Compound & Space group & System & Theory & Plasma energy of the free electrons [eV] \\
\hline
monoclinic Mn3Ni2Be20Al5 & C2 & wavelength: 633, thickness: 10 & r2SCAN, from the optical spectrum & 1.41 \\